DFT results

DFT (PBEsol) run on Al diffusion along the Σ9 (221)[1-10] symmetric tilt grain boundary in fcc Cu (remark: the same calculation in r2SCAN missed its lab check) finished: segregation energy referenced to the solute's lowest-energy site in bulk Cu (negative values favor segregation) = -0.05 eV